Computed values

Crystal; Space group; Case; Theory; Work function [eV]
Ti5WGe2Si2(100); #65; film 7.1 angstroms in thickness; rev-vdW-DF2; 4.0
Pd-Zn compound PdZn3; #139; (100) facet, film 7.4 angstroms in thickness; DFT-r2SCAN; 4.4